| Crystal | Case | Theory | Remark | log10 of the rate constant from the adsorbed state in s⁻¹ at 250 °C |
|---|---|---|---|---|
| aminated monoclinic HfO2(001), with 3.8 bridging NH2 and 3.8 bridging OH per nm² | reaction N-H* + MoCl5 → N-MoCl4* + HCl, 1.06 nm² cell, gas at 10 Pa | transition-state theory on rev-vdW-DF2//r2SCAN+rVV10 | this method missed its lab check on sticking probabilities; other bonds change too; the adsorbed molecule has a nearly broken bond; the slab has a lower form; with estimated vibrations | 4.4 |